Calculated properties

- Ce3Au3Sb4 in I-43d: r2SCAN+rVV10 shifted to the HSE06 gap direct absorption at 589 nm 37 per μm, efficiency of an ideal solar cell 0.5 μm thick by direct absorption 24.0 %
- Cs2ThAt6 in Fm-3m, no. 225: r2SCAN shifted to the HSE06 gap + spin-orbit coupling direct absorption at 589 nm 0.00 per μm, efficiency of an ideal solar cell 0.5 μm thick by direct absorption 7.5 %
- WFeSi in F-43m, no. 216: r2SCAN shifted to the HSE06 gap direct absorption at 589 nm 18 per μm, efficiency of an ideal solar cell 0.5 μm thick by direct absorption 8.5 %
- MoFeSn in F-43m: r2SCAN shifted to the HSE06 gap direct absorption at 589 nm 89 per μm, efficiency of an ideal solar cell 0.5 μm thick by direct absorption 10.7 %
- LiNbCoGa in F-43m, no. 216: r2SCAN shifted to the HSE06 gap direct absorption at 589 nm 12 per μm, efficiency of an ideal solar cell 0.5 μm thick by direct absorption 21.2 %
- Fr2PCl7 in Fm-3m, no. 225: r2SCAN+rVV10 shifted to the HSE06 gap direct absorption at 589 nm 0.00 per μm, efficiency of an ideal solar cell 0.5 μm thick by direct absorption 12.0 %
- Zn4Te3Se in P-43m, no. 215: r2SCAN+rVV10 shifted to the HSE06 gap direct absorption at 589 nm 0.65 per μm, efficiency of an ideal solar cell 0.5 μm thick by direct absorption 19.2 %
- Ag9GaSe6 in P213, no. 198: r2SCAN shifted to the HSE06 gap direct absorption at 589 nm 9.0 per μm, efficiency of an ideal solar cell 0.5 μm thick by direct absorption 20.9 %
- Sr6Si2NCl in Fm-3m, no. 225: r2SCAN+rVV10 shifted to the HSE06 gap direct absorption at 589 nm 35 per μm, efficiency of an ideal solar cell 0.5 μm thick by direct absorption 13.2 %
- samarium nitride in Fm-3m, no. 225: r2SCAN shifted to the HSE06 gap direct absorption at 589 nm 23 per μm, efficiency of an ideal solar cell 0.5 μm thick by direct absorption 18.1 %
- KAmO3 in Pm-3m: r2SCAN shifted to the HSE06 gap direct absorption at 589 nm 0.00 per μm, efficiency of an ideal solar cell 0.5 μm thick by direct absorption 9.5 %
- Cs2BaPuO6 in Fm-3m, no. 225: r2SCAN shifted to the HSE06 gap + spin-orbit coupling direct absorption at 589 nm 0.065 per μm, efficiency of an ideal solar cell 0.5 μm thick by direct absorption 10.7 %
- Cs2KZrCl6 in Fm-3m, no. 225: r2SCAN+rVV10 shifted to the HSE06 gap direct absorption at 589 nm 0.00 per μm, efficiency of an ideal solar cell 0.5 μm thick by direct absorption 6.3 %
- CsCl-type thallium(I) iodide: r2SCAN+rVV10 shifted to the HSE06 gap direct absorption at 589 nm 0.00 per μm, efficiency of an ideal solar cell 0.5 μm thick by direct absorption 7.9 %
- Sr2BiFeO6 in Fm-3m, no. 225: r2SCAN+U shifted to the HSE06 gap direct absorption at 589 nm 0.30 per μm, efficiency of an ideal solar cell 0.5 μm thick by direct absorption 10.5 %
- Ca3AsBr3 in Pm-3m: r2SCAN+rVV10 shifted to the HSE06 gap direct absorption at 589 nm 0.00 per μm, efficiency of an ideal solar cell 0.5 μm thick by direct absorption 12.4 %